Computed values

- bare Co(0001) surface, surface Co atom (bonded to 9 Co, and to O of the adsorbate; 0.1 Å above the adsorbate-free surface's top heavy atom; one of 2 alike) beside the adsorbed product of the step OMe* → O* + CH3* (earlier: OMe is adsorbed alone), adsorbed at a surface density of 1.19 × 10¹⁴ per cm²: RPBE ΔSCF on r2SCAN+rVV10 geometries (remark: the product may have lower forms; about the mean of a spin-split line) core-level Co 2p3/2 binding-energy shift (relative to the substrate's own line) 0.05 eV